Simulation summary

* NiZn2Al6 (P31m), neutral Al vacancy (4-fold site), 27-atom cell, from the pure elements: DFT-r2SCAN formation energy E_f 1.14 eV
* monoclinic HgTeSe2 (C2/m, monoclinic), neutral antisite tellurium on the mercury sublattice, 36-atom supercell, referenced to the pure elements: rVV10 (remark: doubtful) formation energy E_f 0.84 eV
* In2Ga3P3Sb2 (Cm), neutral P vacancy (next to 4 Ga), 30-atom cell, from the pure elements: DFT-PBEsol (remark: doubtful) formation energy E_f 1.79 eV
* tetragonal V3PdCu (I4mm, tetragonal), neutral antisite copper on the palladium sublattice, 25-atom supercell, referenced to the pure elements: DFT-HSE06 (remark: doubtful: it includes the strain energy of another functional's geometry) formation energy E_f 0.93 eV
* trigonal MgH6Cu3O6Cl2 (P-3m1, trigonal), neutral vacancy on the copper sublattice, 36-atom supercell, referenced to the pure elements: DFT (LDA) (remark: doubtful: it includes the strain energy of another functional's geometry) formation energy E_f 1.81 eV
* rhombohedral La8Ir3Te4Se (R-3m, rhombohedral), neutral antisite lanthanum on the iridium sublattice, 32-atom supercell, referenced to the pure elements: PET-OMat-S (machine-learned potential) formation energy E_f 3.71 eV
* ikunolite (Bi4S3) (R-3m), neutral S vacancy (6-fold site), 28-atom cell, Bi-rich: r2SCAN+D3(BJ)-ATM (remark: doubtful: it includes the strain energy of another functional's geometry) formation energy E_f 1.67 eV
* monoclinic MgCd4Zn3S8 (Cm, monoclinic), neutral vacancy on the sulfur sublattice (site 5 of 8), 32-atom supercell, referenced to the pure elements: DFT-HSE06 formation energy E_f 3.44 eV
* Co3Ni4Al7 (Pm), neutral C interstitial, 28-atom cell, from the pure elements: DFT (LDA) (remark: doubtful: it includes the strain energy of another functional's geometry) formation energy E_f 2.56 eV
* TaW3Se5Te3 (P3m1), neutral Te vacancy (site 1 of 3), 48-atom cell, from the pure elements: DFT-HSE06 (remark: doubtful: it includes the strain energy of another functional's geometry) formation energy E_f 2.58 eV
* tetragonal Ru4Rh5 (I4/mmm, tetragonal), neutral vacancy on the rhodium sublattice (next to 6 Rh and 6 Ru), supercell size: 27 atoms, chemical potential limit: Rh-rich: DFT-PBEsol formation energy E_f 2.76 eV
* rhombohedral Y2Rh3Cu (R-3m, rhombohedral), neutral vacancy on the copper sublattice, 24-atom supercell, referenced to the pure elements: DFT-HSE06 (remark: doubtful: it includes the strain energy of another functional's geometry) formation energy E_f 1.88 eV
* orthorhombic Y5Ge3 (Fmmm, orthorhombic), neutral carbon in an interstitial position, supercell size: 32 atoms, chemical potential limit: Y-rich: PET-MAD-S 1.6 (machine-learned potential) formation energy E_f 0.34 eV
* Hf2GeSb (P63/mmc), neutral Ge-on-Hf antisite, 32-atom cell, from the pure elements: DFT-PBEsol (remark: doubtful) formation energy E_f 3.02 eV
* orthorhombic Al6P2As3Sb (Pmm2, orthorhombic), neutral antisite arsenic on the aluminum sublattice (site 4 of 6), 24-atom supercell, referenced to the pure elements: DFT-PBEsol formation energy E_f 2.26 eV
* AlBAs2 (P1), neutral Al-on-B antisite (site 1 of 3), 24-atom cell, from the pure elements: SevenNet-0 (machine-learned potential) formation energy E_f -0.59 eV
* rhombohedral Zn7Se5Te2 (R3m, rhombohedral), neutral lithium in an interstitial position, 42-atom supercell, referenced to the pure elements: PET-OMat-S (machine-learned potential) formation energy E_f -0.24 eV
* orthorhombic Cd2Zn2S3Se (Amm2, orthorhombic), neutral vacancy on the zinc sublattice, 32-atom supercell, referenced to the pure elements: DFT-r2SCAN formation energy E_f 4.24 eV
* tetragonal La2Fe2GeSi (P4mm, tetragonal), neutral vacancy on the iron sublattice, 24-atom supercell, referenced to the pure elements: DFT-HSE06 (remark: doubtful: it includes the strain energy of another functional's geometry) formation energy E_f -0.04 eV
* orthorhombic Pt5AuZn2 (Pbam, orthorhombic), neutral vacancy on the gold sublattice, 32-atom supercell, referenced to the pure elements: DFT-r2SCAN formation energy E_f 1.10 eV
* orthorhombic Al4TiGeO10 (Amm2, orthorhombic), neutral vacancy on the aluminum sublattice (site 2 of 2), 48-atom supercell, referenced to the pure elements: SevenNet-l3i5+D3(BJ) (machine-learned potential) formation energy E_f 11.38 eV
* trigonal BaMnWO6 (P312, trigonal), neutral helium in an interstitial position, 27-atom supercell, referenced to the pure elements: DFT-r2SCAN formation energy E_f 0.37 eV
* rhombohedral MnIn2SnO6 (R-3, rhombohedral), neutral copper in an interstitial position, 30-atom supercell, referenced to the pure elements: r2SCAN+rVV10 (remark: not the ground state; doubtful: it includes the strain energy of another functional's geometry) formation energy E_f 2.22 eV
* ZrCl (zirconium(I) chloride), neutral vacancy on the chlorine sublattice in a sheet, supercell size: 36 atoms, chemical potential limit: Zr-rich: DFT-r2SCAN formation energy E_f 0.95 eV